Within RS-DDH, a neutral In monovacancy (VIn) in InAl5P2As4 in No. 156 (48-atom cell) (remark: doubtful: the moment doesn't fit the electron count, so bands are partly filled on this k-mesh) is found to have a computed widest DOS gap near the Fermi level E_F of 0.543 eV, a computed energy of the lowest unoccupied state relative to the highest occupied state of 0.000 eV, a M_tot per cell of 1.5 μB and a max. atomic spin moment m_s of 0.331 μB.
In the lab, FeNi2 (awaruite, Pm-3m) shows a density of 8.1 g/cm³ (natural mineral, specific gravity, minor Co, S and SiO2). FeNi2 in I41/amd was studied in DFT-r2SCAN, where its a equals 3.520 Å, its lattice parameter c equals 21.27 Å, its volumetric mass density equals 8.733 g/cm³, its average nearest-neighbor distance ⟨d_NN⟩ equals 2.478 Å and its minimum interatomic distance equals 2.473 Å.
W2Cr (101) in No. 139 (11.6 Å film) was studied in DFT-PBEsol, where its computed E_gap equals 0.00 eV.
A (010)-oriented film of Mg2NiGa3 (about 8 Å thick (on the ordered crystal's own axes), with Li for the outermost Mg) was studied in DFT (LDA) (remark: doubtful), where its electronic density of states near the Fermi level (within about 0.2 eV) equals 0.374 states/eV per atom.